Calculated properties

Formula & Symmetry & Case & Method & Carbon–oxygen bond distance in the defect center [angstrom] \\
\hline
HfO₂ & Pca2₁, No. 29 & C–Mg complex (C_O–Mg_Hf), charge state -1, 3-fold coordinated O site, C1 symmetry & PBEsol at r²SCAN's lattice & 1.407 \\